{"formula": "Fe7Co6Ni", "sg": "P2/m, monoclinic", "case": "(001) biaxial strain, ε = -1%", "xc": "revPBE", "net magnetic moment μ [μ_B/atom]": 2.22}